With PBEsol ΔSCF on r2SCAN+rVV10 geometries, we obtain for a surface Ni atom (bonded to H and 9 Ni, and to N of the adsorbate; 0.2 Å above the adsorbate-free surface's top heavy atom) beside the adsorbed product of the step N2H4 → NHNH2* + H* (N2H4 dissociates at a bond to H) on bare Ni(111) (coverage 1.20 per nm²) (remark: the product may have lower forms; about the mean of a spin-split line) a Ni 2p3/2 chemical shift referenced to the substrate's own Ni 2p3/2 line of 0.14 eV.

With hybrid DFT (HSE06), we obtain for O-deficient site (V_O) with added F close to the a-Al2O3/a-SiO2 interface (within non-crystalline SiO2, 0.5 Å from interface no. 1) (remark: one site in one model; a metastable level; includes a wider rearrangement of the stack; this method missed its lab check) a (+1/0) charge transition level above the VBM of amorphous Al2O3 of 4.95 eV and a (0/-1) charge transition level above the VBM of amorphous Al2O3 of 3.51 eV.

With HSE06 ΔSCF on r2SCAN+rVV10 geometries, we obtain for a Si atom (in C4H12NO3Si; bonded to O, N and C, and to O of the surface) of the adsorbed product of the step O-SiMe2(NMe2)* + O3 → O-SiMe(NMe2)(OOOMe)* (earlier: SiMe2(NMe2)2 binds at O-H and loses NMe2 as HNMe2) on hydroxylated α-cristobalite SiO2(101) (single silanols, 4.9 OH/nm²) (adsorption density 0.61 nm⁻²) (remark: not checked against measurements; the product may have lower forms) a Si 2p3/2 core-level shift (CLS) referenced to Si with 2 N and 2 C bonded neighbours in an isolated SiMe2(NMe2)2 molecule of 1.48 eV.

Calculations on Ru(CH3C(CH)CHC(CH2)CH3) adsorbed on Ru(10-15) precovered with 13.3 O per nm² (in-plane cell area 1.35 nm²) with r2SCAN+rVV10//rev-vdW-DF2 (remark: the same calculation in rev-vdW-DF2 missed its lab check on clean surfaces; the layer rearranges into a higher form than its reference, and a lower one may exist; the search may have missed a lower arrangement of the layer) yield a ΔE_f (vs. Ru(s), CH4(g), H2(g)) of 7.57 eV.

Calculations on intact adsorbed Pt(MeCp)Me3 on a-Al2O3 (7.2 F/nm²) (adsorption density 0.90 nm⁻²) with r2SCAN on r2SCAN+rVV10 geometries (remark: one small patch, and a learned potential made the glass; the surface is metastable, as it has a lower form) yield a change in the vacuum energy level from the adsorbate-free to the adsorbate-covered surface of -0.97 eV.

With r2SCAN on HSE06 geometries, we obtain for the complex formed by oxygen-site fluorine and hafnium-site scandium (F(O)–Sc(Hf)) in baddeleyite-type hafnium dioxide (charge +1, spin 1/2, on the O site with 3 Hf at a mean 2.08 Å, about C1 symmetry, nucleus: Sc with 6 O at 2.09 to 2.21 Å and 1 F at 2.19 Å, part of the defect, 2.16 Å from the atom with the most spin) a net unpaired spin inside the atomic Voronoi polyhedron of -0.007 electrons.

With HSE06 on r2SCAN geometries, we obtain for Ge on C's site at the Frank partial of interstitial type in carbon (Fd-3m) (Burgers vector 1/3⟨111⟩, line along ⟨110⟩, fault plane (111), core structure: 5/7 ring, with every atom fourfold, one defect per 10.1 Å of line) (remark: the same calculation in r2SCAN missed its lab check in Si) a binding energy to the dislocation in charge state 0 (positive = attractive) of 4.02 eV.

Calculations on technetium at a substitutional site (Tc(Ge)) in diamond-cubic germanium (total magnetic moment 1 μB for q = 0 and 0 μB for q = -1) with hybrid DFT (HSE06) (remark: such barriers missed their lab check, and real ones can be far lower) yield an electron capture barrier E_b (classical, CCD, initial charge state q = 0) of 1.45 eV, a Marcus electron-capture barrier, q = 0 of 1.73 eV, a hole capture barrier E_b (classical, CCD, initial charge state q = -1) of 0.01 eV and a Marcus activation energy for hole capture by the defect in charge state -1 of 0.01 eV.

Calculations on the reaction Rh(Cp)* → Rh* + (Cp)* on Rh(100) with harmonic transition-state theory on rev-vdW-DF2 (remark: this method missed its lab check on barriers) yield a log10 of the forward rate constant in s⁻¹ at 200 °C of 5.9, a log10 of the forward rate constant in s⁻¹ at 300 °C of 6.9, a log10 of the forward rate constant in s⁻¹ at 400 °C of 7.6 and a log₁₀(k_−1/s⁻¹), reverse step, per site with θ = 1 for each reacting adsorbate, T = 300 °C of 3.2.

With r2SCAN with half a core hole, we obtain for an O atom (neighbours Zn at 1.99 Å (which has 4 O), In at 2.09 Å (6 O), In at 2.11 Å (4 O), In at 2.22 Å (6 O); 3.51 Å from the defect) at an O vacancy (charge 0; the missing O was bonded to 3 In; nearest metals In at 1.7 Å, In at 2.1 Å, In at 3.4 Å, In at 3.6 Å and In at 3.8 Å) in amorphous indium-zinc oxide (2:1 In:Zn) (spectral broadening 1 eV, measured ZnO peak used as the energy calibration standard) (remark: not checked against measurements; a learned potential made the glass; it may ionize in a larger cell) an oxygen K-edge photoabsorption cross section at peak 1 of 2 of 1.01 Mb and an O K-edge XAS intensity at the top of peak 2 of 2 (as a cross section) of 0.99 Mb.

Calculations on interstitial rhodium (Rh(i)) in β-trisilicon tetranitride (charge -2, spin 1/2, about C3h symmetry, nucleus: Si with 4 N at 1.77 to 1.85 Å and 1 Rh at 2.47 Å, 2.47 Å from the atom with the most spin, mean of 3 alike) with r2SCAN on HSE06 geometries (remark: this charge is never the stable one; the isotropic part lacks core polarization) yield an A_iso(²⁹Si) of -40.0 MHz and a ²⁹Si dipolar hyperfine coupling T (A∥ = a_iso + 2T) of -7.26 MHz.

With r2SCAN+rVV10, we obtain for ZrSSe on HfSe2 with the S plane at the interface (S-Zr-Se upward), sliding from AbC AcB to AbC BaC stacking (stacking listed bottom to top, anions in uppercase, layers strained to a common in-plane lattice constant) (remark: not checked against measurements) a unit cell length a of 3.741 Å, a biaxial strain in the HfSe2 layer of -0.20 %, a biaxial lattice strain of the ZrSSe layer (S-Zr-Se upward from the bottom) of 0.21 %, a magnitude of ΔV across a lone ZrSSe layer on this lattice of 0.076 V, a change in the potential step ΔV = V(vacuum above) − V(vacuum below) of -65.8 mV and a switchable 2D sheet polarization (half the size of the change in dipole per area normal to the plane) of 0.291 pC/m.

Calculations on boron nitride (P63/mmc) (layered hexagonal phase, uniaxial tensile stress along [10-10], transverse stresses relaxed) with r2SCAN+rVV10 yield a relative change in volume ΔV/V_0 under 1% tensile strain of 0.8 %, a relative change in volume ΔV/V_0 under 2.5% tensile strain of 1.9 %, a relative change in volume ΔV/V_0 under 5% tensile strain of 3.9 %, a relative change in volume ΔV/V_0 under 7.5% tensile strain of 5.7 %, a relative change in volume ΔV/V_0 under 10% tensile strain of 7.8 % and a relative change in volume ΔV/V_0 under 12.5% tensile strain of 9.1 %.

Calculations on a Ga atom (neighbours O at 1.89, 1.90, 1.96 and 2.02 Å; H at 1.69 Å; nearest metal In at 3.09 Å; 1.69 Å from the defect) at interstitial H (charge -1; as H on metal; nearest metals Ga at 1.7 Å, In at 1.9 Å, Ga at 3.1 Å, Ga at 3.2 Å and In at 3.2 Å) in amorphous indium-gallium oxide (1:2 In:Ga) with LAK on r2SCAN geometries (remark: such values missed their lab check; a learned potential made the glass; usually not the lowest form at this charge; includes a lasting rearrangement of the glass) yield a ⁷¹Ga QCC (C_Q) of 10.3 MHz and a η_Q of 0.62.

With hybrid DFT (HSE06), we obtain for Y/H co-substituted polar orthorhombic Hf0.5Zr0.5O2, Y at 6.25% of the cation sublattice and H at 3.12% of the anion sublattice (zero external stress, one Hf15Zr15Y2O62H2 SQS supercell, one domain, index 1 for the long axis and 3 for the polar axis, pointing along P relative to fluorite) (remark: not checked against measurements) a stiffness tensor element c44 of 91 GPa, a stiffness tensor element c55 of 81 GPa and a stiffness tensor element c66 of 119 GPa.

Calculations on an N atom (in a molecule with no bond to the surface; bonded to 2 N; accepting an H bond from O) of intact adsorbed benzotriazole on OH/H-terminated Si(100)-(2×1) (one of each per dimer, all OH on the same side of the dimer row) (adsorption density 0.85 nm⁻²) with HSE06 ΔSCF on r2SCAN+rVV10 geometries (remark: its lab check passed, but had no case like this; the surface is metastable, as it has a lower form; less sure, as electrons probably drifted into a level that the hole pulls down) yield a binding energy E_b of the nitrogen 1s level with respect to the vacuum level of the surface without adsorbates (calibrated to one measured line) of 405.99 eV.